First-principles data

monoclinic intermetallic Sr₂PtZn (P2₁/m) by PET-OMAD-S (machine-learned potential) → heat of formation -0.55 eV per atom